With DFT-r2SCAN, we obtain for La8Co3Pd2 [C2/m] a mean Bader charge (La) of 1.01 e, a mean Bader charge (Co) of -1.57 e and a mean Bader charge (Pd) of -1.67 e. Calculations on Ge(BF4)2 [C2] with r2SCAN+rVV10 yield a mean Bader charge (Ge) of 1.62 e, a mean Bader charge (B) of 2.52 e and a mean Bader charge (F) of -0.83 e. Calculations on CuSb2F8 [C2/m] with r2SCAN+U+rVV10 yield a mean Bader charge (Cu) of 1.46 e, a mean Bader charge (Sb) of 2.29 e and a mean Bader charge (F) of -0.75 e. With DFT-r2SCAN, we obtain for RbNaRuO4 [P21/m] a mean Bader charge (Rb) of 0.89 e, a mean Bader charge (Na) of 0.89 e, a mean Bader charge (Ru) of 2.05 e and a mean Bader charge (O) of -0.96 e.